When tetragonal Au6AlBi (P4/mmm, no. 123) is calculated with r2SCAN, the states at Fermi level with spin-orbit coupling is 0.32 per eV per atom. We ran r2SCAN on LaCoN3 (C2/m) and found that its volume is 15.7 Å³ per atom. We ran r2SCAN on cubic NdMgCu4 (F-43m, no. 216) and found that its reflectance (450 nm) is 53 %, its reflectance (550 nm) is 61 %, its reflectance (633 nm) is 64 % and its reflectance (650 nm) is 65 %. When triclinic C12H15ClN4O3 (P-1, no. 2) is calculated with r²SCAN+rVV10, the nearest neighbours (H–O) is 0.98 Å, the nearest neighbours (H–N) is 1.02 Å, the nearest neighbours (C–H) is 1.08 Å, the nearest neighbours (C–O) is 1.25 Å, the nearest neighbours (C–N) is 1.29 Å and the nearest neighbours (C–C) is 1.37 Å. When tetragonal Mg2ZrCo (P4mm, no. 99) is calculated with r2SCAN, the plasma frequency is 3.64 eV, the rms Fermi velocity is 4.74 ×10⁵ m/s, the resistivity times mean free path is 19.3 ×10⁻¹⁶ Ω m², the lowest plasma frequency is 2.75 eV, the highest plasma frequency is 4.01 eV and the resistivity times mean free path along best axis is 16.1 ×10⁻¹⁶ Ω m². We ran HSE06 on rhombohedral TaBS (R-3m, no. 166) and found that its calculated band gap with spin-orbit coupling is 0.00 eV. We ran r²SCAN+rVV10 on hexagonal Sr2Sn3Bi3 (P-62m, no. 189) and found that its nearest neighbours (Sn–Sn) is 3.03 Å, its nearest neighbours (Sn–Bi) is 3.25 Å and its nearest neighbours (Sr–Sn) is 3.43 Å. We ran r2SCAN on CoPd5P (P4/mmm) and found that its electrons per atom (filled shells, Co 3d) is 7.4, its band centre from the Fermi level (filled shells, Co 3d) is -3.11 eV, its electrons per atom (filled shells, Pd 4d) is 9.3, its band centre from the Fermi level (filled shells, Pd 4d) is -3.11 eV, its electrons per atom (filled shells, P 3p) is 3.4 and its band centre from the Fermi level (filled shells, P 3p) is -5.41 eV. We ran r2SCAN on tetragonal MgPd14Sn (P4/mmm, no. 123) and found that its plasma frequency is 4.27 eV, its rms Fermi velocity is 3.22 ×10⁵ m/s, its resistivity times mean free path is 10.2 ×10⁻¹⁶ Ω m², its lowest plasma frequency is 3.83 eV, its highest plasma frequency is 4.48 eV and its resistivity times mean free path along best axis is 9.46 ×10⁻¹⁶ Ω m². When rhombohedral Sc3MgNi4 (R-3m, no. 166) is calculated with r2SCAN, the plasma frequency is 5.47 eV, the rms Fermi velocity is 5.24 ×10⁵ m/s, the resistivity times mean free path is 8.91 ×10⁻¹⁶ Ω m², the lowest plasma frequency is 5.42 eV, the highest plasma frequency is 5.50 eV and the resistivity times mean free path along best axis is 8.82 ×10⁻¹⁶ Ω m². When triclinic C18H28CuN6O10 (P-1, no. 2) is calculated with r²SCAN+rVV10, the electron effective mass is 11.00 electron masses. We ran HSE06 on Mn2VO6 (P42/mnm) and found that its sizes of the largest moments within atomic spheres (Mn) is 2.69 μB and its sizes of the largest moments within atomic spheres (V) is 0.81 μB.